DFT results

Within DFT-r2SCAN, La4P3O4 (space group Amm2) is found to have an elastic stiffness C44 of 38.8 GPa, an elastic stiffness C55 of 20.8 GPa and an elastic stiffness C66 of 50.3 GPa.